DFT results

Within DFT-r2SCAN, Ca₂(SO₃)₂·H₂O (space group Pbcn) is found to have a H 1s orbital occupancy per atom of 0.4, a centroid of the occupied H 1s PDOS (E_VBM = 0) of -7.55 eV, a S 3p orbital occupancy per atom of 2.1, a centroid of the occupied S 3p PDOS (E_VBM = 0) of -5.22 eV, an O 2p orbital occupancy per atom of 5.0 and a centroid of the occupied O 2p PDOS (E_VBM = 0) of -3.49 eV.
Within DFT-r2SCAN, La₆Co₃Cu (space group P2₁/m) is found to have a formation enthalpy of 0.04 eV per atom.
C₈H₅LiO₄ (space group P2₁/c) was studied in r2SCAN with spin–orbit coupling, where its energy separation of the spin-split valence bands equals 0.00 meV, its k-linear spin-splitting coefficient of the valence band equals 0.00 eV Å, its magnitude of the conduction-band spin splitting equals 0.00 meV and its spin-splitting coefficient αCB equals 0.00 eV Å.
Cs₂NaPmCl₆ (space group Fm3̄m) was studied in r2SCAN+rVV10 shifted to the HSE06 gap (remark: 4f levels left out), where its long-wavelength refractive index equals 1.67, its optical dielectric constant equals 2.80, its real part of the complex refractive index at 589 nm equals 1.70, its V-number equals 43, its photon energy at which the direct absorption coefficient reaches 1 μm⁻¹ equals 6.49 eV and its calculated absorption onset relative to the band gap equals 0.14 eV.
W2Co (space group I4/mcm) was studied in DFT-r2SCAN, where its formation enthalpy equals 0.11 eV per atom.
HfIr₃B₄ (space group P6₃/m) was studied in DFT-r2SCAN, where its CIELAB lightness L* equals 74, its CIELAB a* equals -1, its color parameter b* equals 1 and its CIE 1976 a,b chroma equals 2.
LaCo₄ (space group I4/mmm) was studied in DFT-r2SCAN, where its unscreened free-carrier plasma energy ħω_p equals 3.64 eV, its minimum principal-axis bare plasma energy ħω_p,min equals 2.72 eV, its ħω of the lowest plasmon equals 12.31 eV, its plasmonic FOM (−Re ε/Im ε) at 633 nm equals 0.11, its solar absorptivity of the opaque material equals 38 % and its daylight transmission at 10 nm thickness equals 24 %.
Ag2MnAsS4 (space group I-4) was studied in DFT-HSE06, where its calculated smallest valence-to-conduction band separation at the same k-point equals 0.69 eV.
CaCrOTe₂ (space group C2/m) was studied in DFT-r2SCAN, where its D(EF) equals 0.34 per eV per atom.
LaOs4B4 (space group P42/n) was studied in DFT-r2SCAN, where its B 2p orbital occupancy per atom equals 2.5 and its B 2p-band center vs. EF (occupied states) equals -4.68 eV.
Within r2SCAN+rVV10, Sr₂SnGeSe₅ (space group Cmc2₁) is found to have a Se 4p orbital occupancy per atom of 4.8 and a Se 4p-band center vs. EF (occupied states) of -2.77 eV.
Within DFT-r2SCAN, CaCuAg (space group P2₁/c) is found to have a D(EF) of 0.43 per eV per atom.
Sc₂Ni (space group P6̄2m) was studied in DFT-r2SCAN, where its average interband dielectric loss factor ε″ over the 800–2500 nm band equals 22.
Hf₄RuZn₃ (space group P4/mmm) was studied in DFT-r2SCAN, where its V/N equals 17.4 Å³/atom.
Within r2SCAN+U, α-NiMoO4 (space group C2/m) is found to have an energy separation between the spin-up and spin-down valence band maxima of 0.34 eV and an opposite-spin conduction band edge above the CBM of 0.04 eV.
La2WO6 (space group C2/c) was studied in DFT-r2SCAN, where its energy above the hull (EAH) equals 0.0 meV per atom, its cohesive energy Ec equals 6.93 eV per atom, its density ρ equals 7.00 g cm⁻³ and its formation energy E_f calculated with spin–orbit coupling (SOC) equals -3.270 eV per atom. In the lab, La2WO6 (phase not stated) shows a formation enthalpy of -2807 kJ/mol.